DFT results

| Formula | System | Theory | Remark | Result |
|---|---|---|---|---|
| amorphous Ga-Zn oxide (Ga:Zn = 5:1) | Ga atom (bonded to 5 O at 1.90 to 1.93 Å), defect-free, quenched sample 5 | LAK on r²SCAN geometries | such values missed their lab check; a learned potential made the glass | C_Q(⁷¹Ga) -14.8 MHz |
| amorphous In-Ga mixed oxide with a molar In-to-Ga ratio of 2:1 | Ga atom (bonded to 4 O; 3.71 Å from the defect) at interstitial H (charge -1; as H on metal; nearest metals In at 1.8 Å, In at 2.0 Å, Ga at 2.7 Å, In at 3.5 Å and In at 3.6 Å) | HSE06 on r²SCAN geometries | such values missed their lab check; a learned potential made the glass; usually not the lowest form at this charge; includes a lasting rearrangement of the glass | C_Q(⁷¹Ga) 17.1 MHz |
| amorphous In-Ga oxide (In:Ga = 1:2) | Ga atom (bonded to 4 O; 3.63 Å from the defect) at an O vacancy (charge 0; the missing O was bonded to 1 In and 2 Ga; nearest metals In at 1.7 Å, Ga at 1.8 Å, Ga at 2.8 Å, Ga at 3.1 Å and In at 3.3 Å) | DFT (r2SCAN) | such values missed their lab check; a learned potential made the glass; includes a lasting rearrangement of the glass | C_Q(⁷¹Ga) 18.3 MHz; electric field gradient asymmetry parameter 0.29 |
| amorphous 1:4:1 indium-gallium-zinc oxide | Ga atom (bonded to 4 O; 3.22 Å from the defect) at interstitial H (charge +1; as a hydroxyl; nearest metals Ga at 2.3 Å, In at 2.8 Å, Ga at 3.0 Å, Zn at 3.1 Å and Ga at 3.2 Å) | DFT (r2SCAN) | such values missed their lab check; a learned potential made the glass; includes a lasting rearrangement of the glass | C_Q(⁷¹Ga) 8.9 MHz; electric field gradient asymmetry parameter 0.47 |
| amorphous Ga-Zn mixed oxide with a molar Ga-to-Zn ratio of 2:1 | Ga atom (bonded to 4 O at 1.82 to 1.88 Å) (the lower in coupling of 2 such), defect-free, quenched sample 8 | r²SCAN with semicore states | such values missed their lab check; a learned potential made the glass | C_Q(⁷¹Ga) -20.9 MHz |
| amorphous Ga-Zn mixed oxide with a molar Ga-to-Zn ratio of 1:1 | Ga atom (bonded to 4 O at 1.81 to 1.90 Å) (the lower in coupling of 2 such), defect-free, quenched sample 4 | r²SCAN with semicore states | such values missed their lab check; a learned potential made the glass | C_Q(⁷¹Ga) 16.4 MHz |
| amorphous In-Ga oxide (In:Ga = 1:5) | Ga atom (bonded to 5 O; 2.40 Å from the defect) at interstitial H (charge +1; as a hydroxyl; nearest metals Ga at 2.4 Å, Ga at 2.5 Å, Ga at 2.7 Å, Ga at 2.7 Å and In at 3.5 Å) | HSE06 on r²SCAN geometries | such values missed their lab check; a learned potential made the glass; includes a lasting rearrangement of the glass | C_Q(⁷¹Ga) -15.7 MHz |
| amorphous Ga-Zn mixed oxide with a molar Ga-to-Zn ratio of 1:5 | Ga atom (bonded to 4 O; 3.13 Å from the defect) at an O vacancy (charge +2; the missing O was bonded to 1 Ga and 2 Zn; nearest metals Zn at 2.2 Å, Zn at 2.3 Å, Ga at 2.7 Å, Ga at 3.1 Å and Zn at 3.3 Å) | LAK on r²SCAN geometries | such values missed their lab check; a learned potential made the glass; includes a lasting rearrangement of the glass | C_Q(⁷¹Ga) -10.2 MHz |
| amorphous In-Ga mixed oxide with a molar In-to-Ga ratio of 3:1 | Ga atom (bonded to 4 O; 3.71 Å from the defect) at an O vacancy (charge 0; the missing O was bonded to 3 In and 1 Ga; nearest metals Ga at 1.6 Å, In at 2.0 Å, In at 2.3 Å, In at 2.7 Å and Ga at 3.4 Å) | HSE06 on r²SCAN geometries | such values missed their lab check; a learned potential made the glass; it may ionize in a larger cell | C_Q(⁷¹Ga) -17.8 MHz |
| amorphous 10:1:1 indium-gallium-zinc oxide | Ga atom (bonded to 6 O; 3.44 Å from the defect) at an O vacancy (charge +2; the missing O was bonded to 4 In; nearest metals In at 2.0 Å, In at 2.2 Å, In at 2.3 Å, In at 2.3 Å and Ga at 3.4 Å) | LAK on r²SCAN geometries | such values missed their lab check; a learned potential made the glass | C_Q(⁷¹Ga) -8.4 MHz |
| amorphous 1:3:6 indium-gallium-zinc oxide | Ga atom (bonded to 4 O at 1.81 to 1.87 Å), defect-free, quenched sample 8 | LAK on r²SCAN geometries | such values missed their lab check; a learned potential made the glass | C_Q(⁷¹Ga) 18.0 MHz |
| Ga2O3 (amorphous) | Ga atom (with a share of the trapped electrons; neighbours O at 1.91, 1.95 and 2.01 Å; nearest metal Ga at 2.45 Å; 1.63 Å from the defect) at an O vacancy with one H 2.5 Å away (charge -1; as H on metal; the missing O was bonded to 3 Ga; the metals nearest to the vacant site are Ga at 1.1 Å, Ga at 1.6 Å, Ga at 2.5 Å, Ga at 3.1 Å and Ga at 3.4 Å) | LAK on r²SCAN geometries | such values missed their lab check; a learned potential made the glass; metals trap two of the electrons | C_Q(⁷¹Ga) -28.2 MHz; electric field gradient asymmetry parameter 0.42 |